{"compound": "diffusion of the pair of substitutional B and a vacancy on Si sites along the coincidence interface of tetragonal WSi2(110) with Ti-terminated TiN(111)", "system": "matched at 4:9 surface cells, rotated by 0.2°, TiN strained by 1.2% and 0.4%", "method": "RPBE", "remark": "the same calculation in r2SCAN missed its lab check; an idealized interface", "defect formation energy at the boundary minus that of the same defect in bulk WSi2 [eV]": -1.16}
{"compound": "diffusion of the interstitial O along the (103)[010] symmetric tilt grain boundary in C11b WSi2", "method": "RPBE", "remark": "not checked against measurements", "defect formation energy at the boundary minus that of the same defect in bulk WSi2 [eV]": -1.29}